Simulation summary

Crystal, Case, Functional, Remark, Result
pair of neutral Rb and Sb atoms in vacuum, "lowest electronic state found, relative to the separated-atom limit", scalar-relativistic CCSD(T), not checked against measurements, interatomic potential energy U(r) at r = 2.6 Å 0.540 eV; interatomic potential energy U(r) at r = 2.8 Å -0.160 eV; interatomic potential energy U(r) at r = 3 Å -0.641 eV
an isolated pair of neutral Zr and Pb atoms, "lowest electronic state found, relative to the separate atoms", scalar-relativistic PBE0, not checked against measurements, interatomic potential energy U(r) at r = 0.8 Å 739.7 eV; interatomic potential energy U(r) at r = 0.9 Å 454.7 eV; interatomic potential energy U(r) at r = 1 Å 288.4 eV
pair of neutral N and Sr atoms in vacuum, "lowest electronic state found, relative to the separated-atom limit", scalar-relativistic Hartree-Fock, not checked against measurements, interatomic potential energy U(r) at r = 1.6 Å 4.207 eV; interatomic potential energy U(r) at r = 1.8 Å 2.025 eV; interatomic potential energy U(r) at r = 2 Å 0.486 eV
pair of neutral Os and Pt atoms in vacuum, "lowest electronic state found, relative to the separated-atom limit", scalar-relativistic ωB97M-V, not checked against measurements, interatomic potential energy U(r) at r = 1 Å 310.9 eV